DFT-r2SCAN gives TiW2NbSi4 [Pmm2] (uniaxial [010] strain of -1%) a d_max from W to its first coordination shell of 3.133 Å and a mean lateral strain ε_lat of 0.448 %.
DFT-PBEsol predicts that WRe7 [Pmmm] (uniaxial [100] strain of +3%) has a d_max from W to its first coordination shell of 2.836 Å and a mean lateral strain ε_lat of -0.850 %.
DFT-r2SCAN predicts that WMoN2 [Pmm2] has a d_max from W to its first coordination shell of 2.194 Å.
DFT-r2SCAN gives WMoRu5Ir [Amm2] a d_max from W to its first coordination shell of 2.764 Å.
PBE+D3(BJ) gives W3MoS8 [Pmm2] (biaxial ε_∥ = +0.8%, (010) plane) a d_max from W to its first coordination shell of 2.413 Å and a strain component in the direction normal to (010) of -0.256 %.
rev-vdW-DF2 predicts that WMo3Te8 [Imm2] (+3.6% uniaxial strain along [001]) has a d_max from W to its first coordination shell of 2.758 Å and a mean lateral strain ε_lat of -0.720 %.
DFT-r2SCAN predicts that HfWO4 [P21] (uniaxial [100] strain of +2.4%) has a d_max from W to its first coordination shell of 2.159 Å and a mean lateral strain ε_lat of -0.678 %.
DFT-r2SCAN predicts that TiW2NbO8 [Pmmm] has a d_max from W to its first coordination shell of 2.055 Å.
DFT-PBEsol gives HfWO5 [Cm] (biaxial ε_∥ = +1%, (100) plane) a d_max from W to its first coordination shell of 2.169 Å and a strain component in the direction normal to (100) of -0.837 %.
PBE+D3(BJ) predicts that WMoS3Se [Cm] (biaxial ε_∥ = -1%, (100) plane) has a d_max from W to its first coordination shell of 2.522 Å and a strain component in the direction normal to (100) of 0.355 %.
DFT-PBE gives WMo4 [Fmmm] (biaxial ε_∥ = +2%, (001) plane) a d_max from W to its first coordination shell of 2.800 Å and a strain component in the direction normal to (001) of -1.756 %.
PBE+D3(BJ) gives NbWS4 [Cm] (uniaxial [001] strain of +0.8%) a d_max from W to its first coordination shell of 2.420 Å and a mean lateral strain ε_lat of -0.139 %.
DFT-r2SCAN predicts that W4MoC5 [Cm] (uniaxial [010] strain of -1%) has a d_max from W to its first coordination shell of 2.206 Å and a mean lateral strain ε_lat of 0.199 %.
r2SCAN+D3(BJ) gives Nb2WMoSe8 [Pmm2] (uniaxial [001] strain of -1.5%) a d_max from W to its first coordination shell of 2.554 Å and a mean lateral strain ε_lat of 0.296 %.
DFT-PBE predicts that Ca2WMoO8 [C2] (uniaxial [010] strain of -1.2%) has a d_max from W to its first coordination shell of 1.892 Å and a mean lateral strain ε_lat of 0.342 %.
DFT-PBEsol predicts that W3Mn3B4 [Amm2] (uniaxial [001] strain of +1%) has a d_max from W to its first coordination shell of 2.334 Å and a mean lateral strain ε_lat of -0.249 %.
PBE+D3(BJ) predicts that NbWMoS6 [Cm] (biaxial ε_∥ = -1%, (100) plane) has a d_max from W to its first coordination shell of 2.409 Å and a strain component in the direction normal to (100) of 0.807 %.
DFT-PBEsol gives W2MoSi6 [C2/m] (+1% biaxial strain in the (001) plane) a d_max from W to its first coordination shell of 2.638 Å and a strain component in the direction normal to (001) of -0.345 %.
DFT-r2SCAN predicts that monoclinic WP2 (uniaxial [001] strain of +1.2%) has a d_max from W to its first coordination shell of 3.181 Å and a mean lateral strain ε_lat of -0.336 %.
DFT-r2SCAN predicts that W5Mo2 [Fmmm] (+2.4% uniaxial strain along [010]) has a d_max from W to its first coordination shell of 2.780 Å and a mean lateral strain ε_lat of -0.661 %.
DFT-PBEsol gives W3Mo2 [Fmmm] (biaxial ε_∥ = +1%, (001) plane) a d_max from W to its first coordination shell of 2.752 Å and a strain component in the direction normal to (001) of -0.840 %.
DFT-r2SCAN predicts that VW3 [Cmmm] has a d_max from W to its first coordination shell of 3.166 Å.
DFT-PBE gives Ta3W2Ru5 [P2/m] (at 4 GPa) a d_max from W to its first coordination shell of 2.984 Å and a ΔV/V of -1.443 %.
DFT-PBE predicts that TiWO5 [Pmc21] has a d_max from W to its first coordination shell of 1.945 Å.